Computed values

HSE06 predicts that a W interstitial in Ge has a zero-phonon line (ZPL) for hole capture at q = 0 of 0.41 eV and a lattice relaxation energy for hole capture by the 0 charge state of 0.47 eV.
r2SCAN gives NaYRuH6 (space group F-43m) (at 300 K) a κ-weighted median phonon speed of 3.1 km/s.
r2SCAN+rVV10 with HSE06 band edges gives Al at the Zr position in ZrSnF6 (space group P2/c) (remark: further charges may be stable) a (+3/+1) defect level above the top of the valence band of 0.94 eV and a (+3/+1) defect level below the bottom of the conduction band of 4.08 eV.
r2SCAN gives WCrRuPt (space group Pmmm) a zz component of the Ru electric-field-gradient tensor in its principal axis system of 1.76 ×10²¹ V/m², an absolute value of eQV_zz/h at the ruthenium nucleus of 19.6 MHz, a frequency of the uppermost Ru NQR line of 5.71 MHz, a zz component of the Pt electric-field-gradient tensor in its principal axis system of -7.51 ×10²¹ V/m² and a ηQ(Pt) of 0.19.
HSE06 with spin–orbit coupling gives the junction between In0.625Ga0.375As0.6875Sb0.3125 and AlSb, (001) orientation, at the in-plane lattice constant of InAs a conduction-band offset (AlSb minus In0.625Ga0.375As0.6875Sb0.3125) of 1.117 eV and a calculated energy gap of In0.625Ga0.375As0.6875Sb0.3125 of 0.216 eV.
r2SCAN gives Y6Mg5Au (space group Cmmm) a zz component of the Au electric-field-gradient tensor in its principal axis system of -5.29 ×10²¹ V/m², a ηQ(Au) of 1, an absolute value of eQV_zz/h at the gold nucleus of 69.9 MHz and a frequency of the uppermost Au NQR line of 40.3 MHz.
r2SCAN with spin–orbit coupling gives V4CoRh4 (space group I4/mmm) a magnetic anisotropy constant K of 0.029 MJ/m³ and an E_MAE of 0.0043 meV per magnetic atom.
r2SCAN+rVV10 with HSE06 band edges gives Mo on Te's site in MgMoTeO6 (space group P21212) (in the growth that favours it most) (remark: further charges may be stable) a defect formation energy at the valence band maximum (q = +1) of -0.28 eV.
r2SCAN gives Ba2InZrO6 (space group Fm-3m) a stiffness constant D in the magnon dispersion E = Dq² of 1300 meV Å² and an exchange stiffness A of 3.4 pJ/m.
r2SCAN with spin–orbit coupling predicts that La5Pb3P (space group P63/mcm) (remark: The undoped crystal's own electrons and holes change the coefficient by 10 μV/K or more up to 10²⁰ per cm³ at 300 K, up to 10²¹ at 600 K and up to 10²¹ at 900 K, and the second set's often at heavier doping and lower temperature too. Those values, of which some even have their sign reversed, hang on the gap, and on giving electrons and holes the same relaxation time. r2SCAN can close a real gap) has an undoped Seebeck coefficient at 300 K of -48 uV/K.
r2SCAN with spin–orbit coupling gives Mn7GeN2 (space group P4/mmm) an orbital moment of Ge for c-axis magnetisation of 0.003 Bohr magnetons and a μ_orb of Ge (spins ∥ a) of 0.001 Bohr magnetons.
r2SCAN gives Mg8Pt4B (space group Fd-3m) a zz component of the Pt electric-field-gradient tensor in its principal axis system of -14.8 ×10²¹ V/m² and a ηQ(Pt) of 0.00.
r2SCAN with spin–orbit coupling gives VMnGa5 (space group Cmmm) a magnetic anisotropy constant K of 0.036 MJ/m³, an E_MAE of 0.023 meV per magnetic atom, a magnetic anisotropy field HK of 0.28 T, a magnetic hardness parameter √(K/(μ₀M_s²)) of 0.65 and a theoretical (BH)_max of 21 kJ/m³.
r2SCAN with spin–orbit coupling predicts that Ni6RhGa (space group C2/m) has an orbital moment μL of Rh with magnetisation parallel to [4 0 −1] of 0.057 Bohr magnetons and a mL(Rh) with the spin axis along [0.54 0 1] of 0.059 Bohr magnetons.
HSE06 with spin–orbit coupling gives Ba2ZnBiP (space group P21/m) an intrinsic S at T = 300 K (DOS scattering model) of 1056 uV/K.
r2SCAN+rVV10 with HSE06 band edges gives interstitial As in Sr3Al2As4 (space group C2/c) (in the growth that favours it most) a defect formation energy at the valence band maximum (q = 0) of 1.17 eV and a defect formation energy at the valence band maximum (q = -1) of 1.91 eV.
r2SCAN predicts that Sc2MgIr4Al (space group P4/mmm) has a zz component of the Ir electric-field-gradient tensor in its principal axis system of -2.94 ×10²¹ V/m² and a ηQ(Ir) of 0.76.
r2SCAN with spin–orbit coupling predicts that V4Ru5Cu (space group P4/mmm) has a magnetic anisotropy constant K of -0.019 MJ/m³ and an E_MAE of -0.0077 meV per magnetic atom.
r2SCAN with spin–orbit coupling predicts that C7H7MnN7O (space group Cc) has a magnetic anisotropy constant K of 0.019 MJ/m³ and an E_MAE of 0.029 meV per magnetic atom.
r2SCAN with spin–orbit coupling predicts that MoFePt6 (space group P4/mmm) has a magnetic anisotropy constant K of 1.30 MJ/m³ and an E_MAE of 0.97 meV per magnetic atom.
r2SCAN with spin–orbit coupling gives SnN2S2 (space group C2/m) an electrical conductivity per relaxation time σ/τ of the undoped material at 900 K of 0.00016 ×10¹⁸ per Ω m s.
r2SCAN with spin–orbit coupling gives Mn2Rh3Si (space group Cmmm) a magnetic anisotropy constant K of 0.22 MJ/m³, an E_MAE of 0.055 meV per magnetic atom and a magnetic anisotropy field HK of 0.41 T.
r2SCAN with spin–orbit coupling predicts that Ti2CrCu (space group P4/mmm) has an orbital moment of Cr for c-axis magnetisation of -0.013 Bohr magnetons and a μ_orb of Cr (spins ∥ a) of -0.010 Bohr magnetons.
r2SCAN gives La6IrIn2 (space group P-62m) a zz component of the Ir electric-field-gradient tensor in its principal axis system of 35.4 ×10²¹ V/m², a ηQ(Ir) of 0.03, an absolute value of eQV_zz/h at the iridium nucleus of 699 MHz and a frequency of the uppermost Ir NQR line of 350 MHz.
r2SCAN predicts that La2Pd3PtGa2 (space group P3m1) has a zz component of the Pt electric-field-gradient tensor in its principal axis system of 20.7 ×10²¹ V/m² and a ηQ(Pt) of 0.00.
r2SCAN gives LiBa3RuIrO9 (space group P6_3mc) a zz component of the Ir electric-field-gradient tensor in its principal axis system of -1.08 ×10²¹ V/m², a ηQ(Ir) of 0.00, an absolute value of eQV_zz/h at the iridium nucleus of 21.3 MHz and a frequency of the uppermost Ir NQR line of 10.6 MHz.
r2SCAN with HSE06 band edges predicts that a Ba-on-Zn antisite in BaZn3Sn4O12 (space group Im-3) (in the growth that favours it most) has a formation energy for EF in the middle of the band gap of 2.19 eV.
r2SCAN with HSE06 band edges predicts that interstitial Ca in CaGe2O5 (space group P-1) (in the growth that favours it most) has a defect formation energy at the valence band maximum (q = +2) of -1.33 eV.
r2SCAN gives the 193Ir Mössbauer spectrum of Y3IrAl3SnGe (space group P-6) an Ir quadrupole splitting of 0.05 mm/s, a zz component of the Ir electric-field-gradient tensor in its principal axis system of 0.30 ×10²¹ V/m² and a ηQ(Ir) of 0.00.
r2SCAN+rVV10 shifted to the HSE06 gap predicts that K4LaNp3S8 (space group R-3m) has a calculated energy difference ΔE (absorption onset minus band gap) of 0.07 eV, a direct absorption edge (α = 10 μm⁻¹) of 2.27 eV, a direct optical absorption coefficient α at λ = 589 nm of 6.6 per μm and an ideal PCE at 0.5 μm absorber thickness (direct transitions only) of 25.9 %.
r2SCAN with spin–orbit coupling predicts that CrFe2Ir9 (space group P4/mmm) has an orbital moment μL of Cr with magnetisation parallel to [110] of 0.034 Bohr magnetons and an orbital moment μL of Fe with magnetisation parallel to [110] of 0.096 Bohr magnetons.
r2SCAN with HSE06 band edges gives Hf at the Ga position in beta-Ga2O3 (space group C2/m) (site 4i at 0.34 0 0.19, in the growth that favours it most) (remark: further charges may be stable) a defect formation energy at the valence band maximum (q = +1) of -2.68 eV and a defect formation energy at the valence band maximum (q = 0) of 1.47 eV.